Computed values

Within DFT (PBEsol), Se-site As (AsSe) (site 2 of 2) in orthorhombic ZnMgSe$_2$ in Pmc2$_1$ (sublattice concentration 1/16) is found to have a calculated max. energy gap near E$_F$ of 1.201 eV and a calculated energy separation between the highest filled and lowest empty states of 0.124 eV.